Formula; Case; Functional; Remark; Result
amorphous hydrogenated silicon carbonitride (a-SiCN:H) containing 21 at.% hydrogen (Si₄₆N₃₂C₂₆H₂₈ model); one Ar atom, at one cell's bottleneck, in a ring of 11 Si, 5 C and 6 N atoms, centred 1.69 Å from the nearest atom of the undisturbed glass, closest contact Ar to H 2.24 Å; r2SCAN+rVV10; the glass is a bond-switching model; "hopping distance for the barrier crossing 4.8 Å; largest net host-atom displacement for the hop across the barrier 0.2 Å; energy barrier for that single jump from its higher-energy side at coarser settings 0.75 eV; saddle-point energy of that single hop relative to its lower-energy endpoint (lower-precision settings) 0.85 eV"
amorphous phase of In-Ga-Zn-O with 2:1:2 cation stoichiometry; O atom (bonded to 3 In and 1 Zn at 1.88 to 2.38 Å), defect-free, quenched sample 2; LAK on r2SCAN geometries; "such values missed their lab check; a learned potential made the glass"; ¹⁷O quadrupolar coupling constant C_Q 3.29 MHz
the intrinsic stacking fault on (111) in a random fcc Cu0.75Pd0.25 alloy; without segregation; r²SCAN; this method missed its lab check; stacking-fault energy γSF 57.9 mJ/m²
dissociative (e,2e) reaction of gas-phase BF₂Br leading to neutral BFBr and the F⁺ ion; -; PBE0-D3(BJ)//ωB97X-D3(BJ); not checked against measurements; thermochemical threshold at 0 K 24.42 eV
non-crystalline InGaZnO₄ formed by cooling at 270 kelvin per picosecond; O atom (bonded to 2 In and 1 Ga at 1.97 to 2.16 Å), defect-free, quenched sample 5; r²SCAN; "such values missed their lab check; a learned potential made the glass"; "¹⁷O quadrupolar coupling constant C_Q 3.28 MHz; asymmetry parameter η of the electric field gradient tensor 0.64"
clean TiN (100) facet; "MoF6 adsorbed on a full inhibitor layer of 3-hexyne (bound by hexyne → C6H9* + ½ H2; 2.8 per nm²), less one molecule per cell,, 1.78 nm² cell"; optB88-vdW//r2SCAN+rVV10; "not checked against measurements; its electronic state is in doubt"; ΔE_ads for the molecularly adsorbed state (negative = stable) -4.38 eV
reaction Rh(Me-amd)* → Rh* + Me-amd* on Si-terminated MnP-type RhSi(011) (axes b < a < c); Me-amd: N,N'-dimethylacetamidinate; rev-vdW-DF2; this method puts whole depositions too far uphill; ΔEr (each adsorbed species calculated separately) 0.30 eV
layer of atomic nitrogen adsorbed on silicon-terminated C49-TiSi₂(021) (cell axes ordered a < c < b); 1.36 nm² cell; rev-vdW-DF2; -; "work function for an areal density of 0.7 adsorbates per nm² 4.86 eV; mean atoms-in-molecules (Bader) net charge per adsorbate at 0.7 per square nanometre -2.10 e; work function for an areal density of 2.2 adsorbates per nm² 4.69 eV; mean atoms-in-molecules (Bader) net charge per adsorbate at 2.2 per square nanometre -2.11 e; work function for an areal density of 3.7 adsorbates per nm² 4.58 eV; mean atoms-in-molecules (Bader) net charge per adsorbate at 3.7 per square nanometre -2.11 e"